Computed values

Compound; Space group; System; Method; Remark; Total magnetic moment per atom [μ_B/atom]; measured
hexagonal TaWCo₆; P-6m2; -; DFT (r2SCAN); doubtful; 0.37; -
MnAlBO4; Ccc2; -; DFT (r2SCAN); -; 0.00; -
hexagonal AlVS₄; P-6m2; -; PBE+D3(BJ); -; 0.20; -
PtNi3; R-3m; -; WC; -; 0.60; Ni0.75Pt0.25 (alloy): saturation moment per atom 0.44 μB
TiNbO4; I-4m2; -0.8% biaxial strain in the (001) plane; DFT (PBEsol); -; 0.10; -
monoclinic Co₂GeWO₇; Cm; on the lattice of Co2SnWO7; DFT (PBEsol); -; 0.55; -
tetragonal CePd₂Si₂; I4/mmm; -; PBE+U; -; 0.00; -
rhombohedral LaZnFeO₄; R3m; -; DFT (r2SCAN); -; 0.71; -
LaPdFeGe2; F222; -2.4% biaxial strain in the (001) plane; DFT (PBE); -; 0.00; -
orthorhombic ZrNbCrN₃; Imm2; on the lattice of TaNbCrN3; DFT (PBEsol); -; 0.32; -
tetragonal Fe₃MnPtNi; P4mm; -0.75% biaxial strain in the (001) plane; DFT (r2SCAN); -; 2.07; -
cubic RuMo; Pm-3m; -; DFT (r2SCAN); doubtful; 0.61; -
rhombohedral CaTa₂V₂O₁₁; R-3m; -; DFT (r2SCAN); -; 0.00; -
Fe2Pt3PdNi2; Pmm2; -; SCAN; -; 1.26; -
orthorhombic V₄Sb₂O₉; Pbam; -; PBE+U; -; 0.53; -
rhombohedral FeAlO₃; R32; at 6 GPa; DFT (PBEsol); -; 0.00; FeAlO3 (orthorhombic, Pna21) at ambient pressure: saturation moment per atom 0.08 μB (powder, approximate, spontaneous magnetization per Fe)
monoclinic KCoMo₂O₈; C2/m; -; DFT (r2SCAN); -; 0.33; -
tetragonal TaVO₄; P-42₁m; -; DFT (PBE); -; 0.33; -
Bi2FeAlO6; R3; -1% biaxial strain in the (0001) plane; PBE+U; not the ground state; 0.50; -
RuCo; Pm-3m; -; vdW-DF-cx; -; 0.77; -
tetragonal Mn₂AsCl; P4mm; +2.4% biaxial strain in the (001) plane, other dimensions held; DFT-LDA; -; 0.00; -
trigonal vanadium(IV) selenide; P-3m1; +2.25% biaxial strain in the (0001) plane; r2SCAN+rVV10; -; 0.00; -
orthorhombic BaVOF₄; Fdd2; -; PBE+U; -; 0.14; -
tetragonal chromium(III) nitride; I4/mmm; +2% uniaxial strain along [001]; revPBE; -; 0.00; -